{"compound": "Cu", "space_group": "Fm-3m", "system": "C trapped at a vacancy, C next to 5 Cu", "method": "RPBE on rescaled r²SCAN geometries", "remark": "not checked against measurements", "interstitial C–vacancy binding energy without zero-point correction (positive = attractive) [eV]": 0.03, "zero-point-corrected vacancy binding energy E_bind of interstitial C (ZPE from r2SCAN, positive when binding is favorable) [eV]": 0.05}
{"compound": "IrSi", "space_group": "Pnma", "system": "C trapped at a vacancy of Ir, C next to 3 Si and 1 Ir", "method": "DFT-r2SCAN", "remark": "not checked against measurements", "interstitial C–vacancy binding energy without zero-point correction (positive = attractive) [eV]": 0.52, "E_bind(C_i–vacancy) incl. ZPE (attraction positive) [eV]": 0.51}
{"compound": "trinickel silicide (Ni3Si)", "space_group": "Pm-3m, No. 221", "system": "C bound to the Ni vacancy, C adjacent to 5 Ni", "method": "r²SCAN+rVV10 on rescaled r²SCAN geometries", "remark": "not checked against measurements", "interstitial C–vacancy binding energy without zero-point correction (positive = attractive) [eV]": 0.55, "zero-point-corrected vacancy binding energy E_bind of interstitial C (ZPE from r2SCAN, positive when binding is favorable) [eV]": 0.56}
{"compound": "ruthenium aluminide (RuAl)", "space_group": "Pm-3m, No. 221", "system": "C bound to the Ru vacancy, C with 2 Al and 3 Ru neighbors", "method": "RPBE on rescaled r²SCAN geometries", "remark": "not checked against measurements; a site further from the vacancy may bind it more", "interstitial C–vacancy binding energy without zero-point correction (positive = attractive) [eV]": 0.02, "zero-point-corrected vacancy binding energy E_bind of interstitial C (ZPE from r2SCAN, positive when binding is favorable) [eV]": 0.02}